DFT results

According to r2SCAN+rVV10, oxygen vacancy (V_O) in the vicinity of the SiO₂/Ge(001) interface (0.5 Å into the amorphous SiO2 from interface 1, total charge 0, reaction: Si-Ge + H2O → Si-OH + H-Ge) (remark: one path at one site in one model; may include a change elsewhere in the stack; not checked against measurements) has an energy of the initial state relative to the neutral site alone and H2O in the gas of -0.63 eV and an energy of the final state relative to the neutral site alone and H2O in the gas of -0.90 eV.